Crystal, Space group, System, Theory, Result
Cs2ZrAs2, Ibam, -, DFT (r2SCAN), cell volume per atom 40.7 A^3/atom
Hg₅Se₄S, "R3m, rhombohedral", (112̄3) slab, DFT (r2SCAN), E_surf 0.22 J/m²
MgZr₄N₅, "I4/m, tetragonal", (310) slab, the study of adsorption in HSE06 (starting from r²SCAN's structures), ΔE_S* (HSE06) -1.52 eV
Cr3MnAl2, P4mm, -, DFT (r2SCAN), net magnetic moment μ 0.11 μ_B/atom